Computed values

formula	symmetry	case	method	remark	formation energy [eV/atom]
SrHgSn2	Cmcm	-	SCAN	doubtful: it includes the strain energy of another functional's geometry	-0.5
Al5CuRh4	P4/mmm, no. 123	-	hybrid DFT (HSE06)	doubtful: it includes the strain energy of another functional's geometry	-1.1
NbSbO5	P4/nmm	-	hybrid DFT (HSE06)	-	-1.9
potassium hexahydridosilicate (K2SiH6)	Fm-3m, no. 225	-	DFT (r2SCAN)	-	-0.3
Ba2La2O5	P2_1/c, no. 14	-	SCAN	-	-3.4
IrNaS2	P-3m1, no. 164	-	MACE-MPA-0+D3(BJ) (machine-learned potential)	-	-0.8
Mo2TaTe8Ti	P-6m2, no. 187	-	DFT (r2SCAN)	doubtful: it includes the strain energy of another functional's geometry	-0.4
Mn7Fe	Fm-3m	-	RPA@PBEsol	doubtful: it includes the strain energy of another functional's geometry	0.1
MgOSc3	Cmmm, no. 65	-	LAK	doubtful: it includes the strain energy of another functional's geometry	-1.3
As4BeMgPbSn	P1, no. 1	-	TM	doubtful: it includes the strain energy of another functional's geometry	-0.1
C3Nb2Ru2	C2/m, no. 12	-	MACE-MPA-0 (machine-learned potential)	-	-0.1
Br5Cs2Sc	P4/mmm, no. 123	-	MS0	-	-2.0
C3NbTa3W2	P3m1, no. 156	ordered, space group P3m1, 12% unlike pairs	PET-OMAD-S (machine-learned potential)	-	-0.4
WCu5	Amm2	-	DFT (r2SCAN)	-	0.3
Pb4GeSe2Te3	I4mm	-	PET-OMat-S (machine-learned potential)	-	-0.4
Cl3Cs2I3Ti	Fmm2, no. 42	-	hybrid DFT (HSE06)	-	-1.7